Computed values

SnAg₂Te₃ [#36]
functional: PBE0-1/3
calculated band gap: 1.63 eV
measured: SnAg2Te3 (phase not stated): band gap 0.08 eV (electrical)